AuSr₂N in No. 63 by r2SCAN meta-GGA => ρ_calc 6.83 g cm⁻³, E_hull (compound itself excluded from the hull) 1 meV per atom, cohesive energy 3.69 eV per atom, D(EF) 0.08 per eV per atom
KTlO2 in P63/mmc by r2SCAN meta-GGA => ρ_calc 7.28 g cm⁻³, E_hull (compound itself excluded from the hull) -128 meV per atom, cohesive energy 3.33 eV per atom
Rh₂LiSb in No. 225 by r2SCAN+rVV10 => ρ_calc 9.72 g cm⁻³, E_hull (compound itself excluded from the hull) -102 meV per atom, cohesive energy 4.63 eV per atom, D(EF) 0.41 per eV per atom
TaInS₂ in No. 187 by r2SCAN meta-GGA => ρ_calc 7.14 g cm⁻³, E_hull (compound itself excluded from the hull) -36 meV per atom, cohesive energy 5.07 eV per atom, D(EF) 0.34 per eV per atom